La4ON (P4/nmm), (001) surface; PET-MAD; adsorption energy of intact NH3 from a machine-learned potential, with geometries optimized by the same potential -0.55 eV
HfNbO4(21-1) slab (P2_1/c); PET-MAD; adsorption energy of intact NH3 from a machine-learned potential, with geometries optimized by the same potential -1.31 eV